Calculated properties

When a Cu atom occupying an Ag lattice site in intermetallic Au$_{5}$AgGa$_{2}$ [I4/mcm, No. 140] (1 in 4) is calculated with MACE-MPA-0 (machine-learned potential), the substitution energy is 0.14 eV.
We ran r2SCAN on a Mg atom occupying a Mo lattice site (15-fold site) in Mo$_{5}$Si$_{3}$ (pentamolybdenum trisilicide) [C2/c, No. 15] (1 in 20) and found that its substitution energy is 0.99 eV.
When In substituting for Ge in La2Ni2GeAs [P-6m2] (1 in 4) is calculated with r2SCAN+rVV10 (remark: doubtful: it includes the strain energy of another functional's geometry), the substitution energy is 1.49 eV.
When a Mg atom occupying a Ti lattice site in ramsdellite titanium(IV) oxide (1 in 8) is calculated with HSE06, the substitution energy is 6.49 eV.
When a Hf atom occupying a Sb lattice site (6-fold site) in Sb$_{4}$Te$_{3}$ [R$\bar{3}$m, No. 166] (1 in 16) is calculated with HSE06 (remark: doubtful: it includes the strain energy of another functional's geometry), the substitution energy is -1.59 eV.
When a Pb atom occupying an Al lattice site in intermetallic Ta$_{2}$NiAl$_{3}$ [R$\bar{3}$m, No. 166] (1 in 12) is calculated with r2SCAN, the substitution energy is 2.82 eV.
When a Sc atom occupying a Ta lattice site (site 3 of 3) in intermetallic Ta$_{5}$W$_{3}$ [P4/mmm, No. 123] (1 in 20) is calculated with r2SCAN, the substitution energy is 1.33 eV.
When In substituting for Ca (site 3 of 3) in breyite (CaSiO3) [P-1] (1 in 6) is calculated with r2SCAN+D3(BJ)-ATM, the substitution energy is 5.43 eV.
When Si substituting for Ge in Cu2Sb-type MnAlGe [P4/nmm] (1 in 8) is calculated with PET-OMat-S (machine-learned potential), the substitution energy is -0.29 eV.
We ran r2SCAN on Ag substituting for In in La3RuIn [R3c] (1 in 6) and found that its substitution energy is 1.10 eV.
We ran MS-PBEl on N substituting for C in C [P6/mmm] (1 in 36) (remark: doubtful: it includes the strain energy of another functional's geometry) and found that its substitution energy is 1.37 eV.
When a S atom occupying an O lattice site in CaBiO$_{2}$I [Cmcm, No. 63] (1 in 12) is calculated with SevenNet-0 (machine-learned potential), the substitution energy is 3.13 eV.
When a Se atom occupying a Te lattice site (next to 2 Be and 2 Zn) in BeZn$_{3}$Te$_{4}$ (beryllium zinc telluride) [P$\bar{4}$m2, No. 115] (1 in 16) is calculated with r2SCAN, the substitution energy is -0.47 eV.
When an In atom occupying a Si lattice site in Co$_{2}$ZrSi$_{2}$ (cobalt zirconium silicide) [I4/mmm, No. 139] (1 in 10) is calculated with r2SCAN, the substitution energy is 3.05 eV.
We ran rVV10 on a P atom occupying a Se lattice site (next to 3 Sb) in Ge$_{2}$Sb$_{4}$Se$_{3}$Te$_{5}$ [Cm, No. 8] (1 in 9) and found that its substitution energy is 0.84 eV.
We ran r2SCAN on a Ni atom occupying a Co lattice site (next to 6 Co, 1 Mg and 7 Ti) in intermetallic MgTi$_{3}$Co$_{4}$ [R$\bar{3}$m, No. 166] (1 in 16) and found that its substitution energy is -0.01 eV.
When a N atom occupying an O lattice site (next to 2 Ge) in YAlGeO$_{5}$ [Pbam, No. 55] (1 in 20) is calculated with r2SCAN+D3(BJ), the substitution energy is 5.32 eV.
We ran WC on an As atom occupying a Ge lattice site in Sc$_{10}$Ge$_{3}$Te$_{3}$ [P31m, No. 157] (1 in 9) (remark: doubtful: it includes the strain energy of another functional's geometry) and found that its substitution energy is -0.66 eV.
When a Te atom occupying a Sn lattice site (3-fold site) in Sn$_{3}$O$_{4}$ (tritin tetraoxide) [P2$_{1}$/c, No. 14] (1 in 12) is calculated with PBEsol (remark: doubtful: it includes the strain energy of another functional's geometry), the substitution energy is 2.76 eV.
We ran PBEsol on a B atom occupying a N lattice site in Ti$_{2}$ZnN MAX phase (1 in 8) and found that its substitution energy is 3.39 eV.
We ran SevenNet-l3i5 (machine-learned potential) on Au substituting for Cu (site 2 of 4) in Cu10Sn3 [P63/m] (1 in 20) and found that its substitution energy is 0.11 eV.
We ran MACE-MPA-0 (machine-learned potential) on Hg substituting for Ga (9-fold site) in LaPt6Ga4 [P-6m2] (1 in 12) and found that its substitution energy is 2.41 eV.
When a Bi atom occupying a Sb lattice site (site 2 of 2) in Ga$_{4}$As$_{3}$Sb [Cm, No. 8] (1 in 6) is calculated with MS-PBEl (remark: doubtful: it includes the strain energy of another functional's geometry), the substitution energy is 0.52 eV.
We ran LDA on an Ag atom occupying a Cd lattice site (site 2 of 2) in Cd$_{3}$Hg$_{2}$Se$_{5}$ (cadmium mercury selenide) [Cm, No. 8] (1 in 9) (remark: doubtful: it includes the strain energy of another functional's geometry) and found that its substitution energy is 1.44 eV.
We ran TM on a Te atom occupying a S lattice site (site 2 of 3) in monoclinic digallium trisulfide [Cc, No. 9] (1 in 18) (remark: doubtful: it includes the strain energy of another functional's geometry) and found that its substitution energy is 1.13 eV.
We ran HSE06 on a Si atom occupying an Al lattice site (site 1 of 2) in intermetallic RuNiCu$_{2}$Al$_{4}$ [Amm2, No. 38] (1 in 16) (remark: doubtful: it includes the strain energy of another functional's geometry) and found that its substitution energy is 0.76 eV.
When a Si atom occupying an As lattice site in Rb$_{2}$SrCaAs$_{2}$ (rubidium strontium calcium arsenide) [P$\bar{4}$m2, No. 115] (1 in 8) is calculated with AM05 (remark: doubtful: it includes the strain energy of another functional's geometry), the substitution energy is 2.74 eV.
When a Si atom occupying an Al lattice site (next to 2 As and 2 P) in In$_{6}$Al$_{2}$P$_{5}$As$_{3}$ [P1, No. 1] (1 in 4) is calculated with LDA (remark: doubtful: it includes the strain energy of another functional's geometry), the substitution energy is 1.63 eV.
We ran r2SCAN on Au substituting for Ni in HfCoNiSi3 [R3m] (1 in 4) and found that its substitution energy is 1.06 eV.
When an Y atom occupying a La lattice site in intermetallic LaScZn$_{2}$ [P4/mmm, No. 123] (1 in 8) is calculated with HSE06 (remark: doubtful: it includes the strain energy of another functional's geometry), the substitution energy is -0.09 eV.
When As substituting for N in Na5MoNO4 [Cmcm] (1 in 4) is calculated with r2SCAN, the substitution energy is 0.98 eV.
We ran HSE06 on a Ga atom occupying an In lattice site (14-fold site) in intermetallic Ca$_{4}$MgIn$_{3}$ [R$\bar{3}$m, No. 166] (1 in 12) and found that its substitution energy is 0.27 eV.